- orthorhombic Cl<sub>7</sub>FeW (Ama2): r2SCAN+rVV10 formation enthalpy -1.09 eV/atom
- LiTi2Cu4In (R-3m): DFT (r2SCAN) formation enthalpy -0.07 eV/atom
- NaBeCl3 (P-1): r2SCAN0 formation enthalpy -1.85 eV/atom
- hexagonal Hf<sub>3</sub>Ir<sub>3</sub>Ta<sub>2</sub> (P6<sub>3</sub>/mcm): DFT (PBEsol) formation enthalpy -0.71 eV/atom
- β-Si<sub>2</sub>W: DFT (r2SCAN) formation enthalpy -0.24 eV/atom; vs lab value: Si2W (C11 tetragonal, I4/mmm): formation enthalpy = -22 kcal/mol
- tetragonal Cl<sub>6</sub>Cs<sub>2</sub>LiMn (P4<sub>2</sub>/mnm): DFT (PBE) formation enthalpy -1.62 eV/atom
- triclinic GaRbS<sub>6</sub>Sn<sub>2</sub> (P1): r2SCAN+rVV10 formation enthalpy -0.79 eV/atom
- rhombohedral Os<sub>2</sub>Ta<sub>2</sub>Ti (R-3m): DFT (PBE) formation enthalpy -0.35 eV/atom
- MnO (P63/mmc): DFT (r2SCAN) formation enthalpy -1.85 eV/atom; vs lab value: MnO (Fm-3m): formation enthalpy = -90.8 kcal/mol, or -1.97 eV/atom (298 K)
- tetragonal La<sub>2</sub>O<sub>5</sub>Se<sub>2</sub>Ti<sub>2</sub> (I4/mmm): hybrid DFT (HSE06) formation enthalpy -2.99 eV/atom
- orthorhombic Al<sub>2</sub>Ca<sub>2</sub>O<sub>5</sub> (Ima2): DFT (PBE) formation enthalpy -3.00 eV/atom; vs lab value: Al2Ca2O5 (phase not stated): formation enthalpy = -707 kcal/mol (298 K)
- orthorhombic AlAuS<sub>2</sub> (Fdd2): r2SCAN+rVV10 formation enthalpy -0.72 eV/atom
- tetragonal As<sub>2</sub>FeLa (P4/nmm): DFT (r2SCAN) formation enthalpy -0.93 eV/atom
- Gd2CCl (R-3m): DFT (r2SCAN) formation enthalpy -1.28 eV/atom
- monoclinic AuF<sub>8</sub>Ir (C2): DFT (PBE) formation enthalpy -1.26 eV/atom
- EuIrGa2 (Cmcm): DFT (r2SCAN) formation enthalpy -0.68 eV/atom
- LaLu2O3F3 (Cm): hybrid DFT (HSE06) formation enthalpy -3.92 eV/atom
- MnHf3CN3 (Pm-3m): DFT (r2SCAN) formation enthalpy -1.46 eV/atom
- tetragonal LaNbO<sub>4</sub> (I4<sub>1</sub>/amd): DFT (PBE) formation enthalpy -3.12 eV/atom
- trigonal As<sub>2</sub>Ge<sub>5</sub>Te<sub>2</sub> (P-3m1): r2SCAN+rVV10 formation enthalpy 0.10 eV/atom
- LiMn6Sn6 (P6/mmm): DFT (r2SCAN) formation enthalpy -0.08 eV/atom
- cubic CeInNi<sub>4</sub> (F-43m): DFT (r2SCAN) formation enthalpy -0.34 eV/atom
- YCuMgTe3 (R3m): DFT (r2SCAN) formation enthalpy -1.04 eV/atom
- hexagonal BaBi<sub>2</sub>Rh<sub>3</sub> (P6/mmm): DFT (r2SCAN) formation enthalpy -0.30 eV/atom